According to transition-state theory on rev-vdW-DF2//r2SCAN+rVV10, the reaction PhCOOH → C7H5O2* + H* (by C-H scission; PhCOOH = benzoic acid) on bare Mo(110) (1.12 nm² cell, gas at 10 Pa) (remark: this method missed its lab check on sticking probabilities; assumes that the H is carried off; with estimated vibrations) has a log10 of the site-normalised net rate (s⁻¹) at 150 °C, parallel reactions not considered of 3.2, a log10 of the site-normalised net rate (s⁻¹) at 250 °C, parallel reactions not considered of 4.2, a log10 of the site-normalised net rate (s⁻¹) at 350 °C, parallel reactions not considered of 4.3 and a log10 of the site-normalised net rate (s⁻¹) at 450 °C, parallel reactions not considered of 4.2.
According to transition-state theory on rev-vdW-DF2//r2SCAN+rVV10, the reaction [C4H7O2]* + Ru(tmm)(CO)3 → [C4H7O2]Ru(tmm)(CO)2* + CO (Ru(tmm)(CO)3 = tricarbonyl(trimethylenemethane)ruthenium) at a full inhibitor layer of butanoic acid (bound by nPrCOOH + NH2* → C4H7O2* + NH3; 4.3 per nm²), less one molecule per cell, on amorphous Si3N4 with 4.3 NH2 and 4.3 NH per nm² (1.16 nm² cell, gas at 10 Pa) (remark: not checked against measurements; an unconfirmed saddle; its edge-sharing tetrahedra may be unusually reactive; one patch of a glass that a learned potential made; the slab has a lower form; with estimated vibrations) has a log10 of the site-normalised net rate (s⁻¹) at 150 °C, parallel reactions not considered of -20.8, a log10 of the site-normalised net rate (s⁻¹) at 250 °C, parallel reactions not considered of -16.8 and a log10 of the site-normalised net rate (s⁻¹) at 350 °C, parallel reactions not considered of -14.2.
At the transition-state theory on optB88-vdW//r2SCAN+rVV10 level, the reaction O-[C2H6ClSi]* + MoO2Cl2 → O-MoOCl2(O[C2H6ClSi])* at a full inhibitor layer of dichlorodimethylsilane (bound by SiMe2Cl2 + H* → SiC2H6Cl* + HCl; 3.6 per nm²), less one molecule per cell, on a-Al$_{2}$O$_{3}$ (7.2 OH/nm²) (lateral cell area 1.11 nm², under 10 Pa of gas) (remark: not checked against measurements; one patch of a glass that a learned potential made; the product can fall back, so it assumes a further step that takes 1 s; the slab has a lower form; with estimated vibrations) shows a log10 of the site-normalised net rate (s⁻¹) at 250 °C, parallel reactions not considered of -3.8, a log10 of the site-normalised net rate (s⁻¹) at 400 °C, parallel reactions not considered of -6.0 and a log10 of the site-normalised net rate (s⁻¹) at 550 °C, parallel reactions not considered of -7.5.
At the transition-state theory on rev-vdW-DF2//r2SCAN+rVV10 level, the reaction [Cl]* + Hf(NMe2)4 → NMe2* + [Cl]Hf(NMe2)3 (Hf(NMe2)4 = tetrakis(dimethylamido)hafnium) at a full inhibitor layer of trichloro(propyl)silane (bound by Si(nPr)Cl3 → SiC3H7* + 3 Cl*; 1.3 per nm²) on bare (110) face of tungsten (lateral cell area 1.48 nm², under 10 Pa of gas) (remark: not checked against measurements; from a constrained structure, not a true saddle; with estimated vibrations) shows a log10 of the site-normalised net rate (s⁻¹) at 150 °C, parallel reactions not considered of 1.0, a log10 of the site-normalised net rate (s⁻¹) at 250 °C, parallel reactions not considered of -0.5 and a log10 of the site-normalised net rate (s⁻¹) at 350 °C, parallel reactions not considered of -1.4.
According to transition-state theory on r2SCAN+rVV10, the reaction Hf(NMe2)4 → Hf(NMe2)3* + NMe2* (Hf(NMe2)4 = tetrakis(dimethylamido)hafnium) at a full inhibitor layer of acetylacetone (enol) (bound by Hacac → C5H7O2* + ½ H2; 2.7 per nm²), less one molecule per cell, on bare (111) face of copper (lateral cell area 1.48 nm², under 10 Pa of gas) (remark: not checked against measurements; the inhibitors move aside, over an unknown barrier; the product can fall back, so it assumes a further step that takes 1 s; with estimated vibrations) has a log10 of the site-normalised net rate (s⁻¹) at 150 °C, parallel reactions not considered of -16.2, a log10 of the site-normalised net rate (s⁻¹) at 250 °C, parallel reactions not considered of -16.7 and a log10 of the site-normalised net rate (s⁻¹) at 350 °C, parallel reactions not considered of -16.9.
According to transition-state theory on HSE06-D3(BJ)//r2SCAN+rVV10, the reaction O-H* + AlEt3 → O-AlEt2* + C2H6 (AlEt3 = triethylaluminium) at a full inhibitor layer of (dimethylamino)trimethylsilane (bound by SiMe3(NMe2) + H* → SiC3H9* + C2H7N; 2.8 per nm²) on a-SiO$_{2}$ (4.1 OH/nm²) (lateral cell area 1.45 nm², under 10 Pa of gas) (remark: not checked against measurements; one patch of a glass that a learned potential made; the slab has a lower form; with estimated vibrations) has a log10 of the site-normalised net rate (s⁻¹) at 150 °C, parallel reactions not considered of -16.1, a log10 of the site-normalised net rate (s⁻¹) at 250 °C, parallel reactions not considered of -13.7 and a log10 of the site-normalised net rate (s⁻¹) at 350 °C, parallel reactions not considered of -12.0.
According to transition-state theory on HSE06-D3(BJ)//r2SCAN+rVV10, the reaction O-H* + Ru(EtCp)2 → O-Ru(EtCp)* + EtCpH (Ru(EtCp)2 = bis(ethylcyclopentadienyl)ruthenium) at a full inhibitor layer of butylphosphonic acid (bound by BuPO3H2 + OH* → PC4H10O3* + H2O; 3.3 per nm²) on a-HfO$_{2}$ (6.7 OH/nm²) (lateral cell area 1.19 nm², under 10 Pa of gas) (remark: not checked against measurements; one patch of a glass that a learned potential made; with estimated vibrations) has a log10 of the site-normalised net rate (s⁻¹) at 150 °C, parallel reactions not considered of -40.4, a log10 of the site-normalised net rate (s⁻¹) at 250 °C, parallel reactions not considered of -33.0 and a log10 of the site-normalised net rate (s⁻¹) at 350 °C, parallel reactions not considered of -27.9.
At the transition-state theory on optB88-vdW//r2SCAN+rVV10 level, the reaction Hf(OtBu)4 → C16H35HfO4* + H* (by C-H scission; Hf(OtBu)4 = tetrakis(tert-butoxo)hafnium) at a full inhibitor layer of aniline (bound by aniline → C6H6N* + ½ H2; 1.9 per nm²) on bare (0001) face of ruthenium (lateral cell area 1.57 nm², under 10 Pa of gas) (remark: not checked against measurements; assumes that the H is carried off; with estimated vibrations) shows a log10 of the site-normalised net rate (s⁻¹) at 150 °C, parallel reactions not considered of -1.6, a log10 of the site-normalised net rate (s⁻¹) at 250 °C, parallel reactions not considered of -2.0 and a log10 of the site-normalised net rate (s⁻¹) at 350 °C, parallel reactions not considered of -2.6.
According to transition-state theory on rev-vdW-DF2//r2SCAN+rVV10, the reaction BuSH → SBu* + H* (by S-H scission; BuSH = butanethiol) on disordered RuO2 layer on Ru(0001), with 3.8 OH per nm² (a model of ruthenium's native oxide) (1.57 nm² cell, gas at 10 Pa) (remark: this method missed its lab check on sticking probabilities; its electronic state is in doubt; one patch of a glass that a learned potential made; the product can fall back, so it assumes a further step that takes 1 s) has a log10 of the site-normalised net rate (s⁻¹) at 150 °C, parallel reactions not considered of -1.9, a log10 of the site-normalised net rate (s⁻¹) at 250 °C, parallel reactions not considered of -2.7, a log10 of the site-normalised net rate (s⁻¹) at 350 °C, parallel reactions not considered of -4.5 and a log10 of the site-normalised net rate (s⁻¹) at 450 °C, parallel reactions not considered of -5.9.
At the transition-state theory on optB88-vdW//r2SCAN+rVV10 level, the reaction O-H* + Ru(chd)(CO)3 → O-Ru(CO)3(chd·H)* (Ru(chd)(CO)3 = tricarbonyl(1,3-cyclohexadiene)ruthenium) on TiN(111), with a full layer of O in the places of the next N, and H on one O in three (0.93 nm² cell, gas at 10 Pa) (remark: r2SCAN+rVV10 missed its lab check on sticking probabilities; with estimated vibrations) shows a log10 of the site-normalised net rate (s⁻¹) at 150 °C, parallel reactions not considered of -13.7, a log10 of the site-normalised net rate (s⁻¹) at 250 °C, parallel reactions not considered of -11.0, a log10 of the site-normalised net rate (s⁻¹) at 350 °C, parallel reactions not considered of -9.2 and a log10 of the site-normalised net rate (s⁻¹) at 450 °C, parallel reactions not considered of -7.9.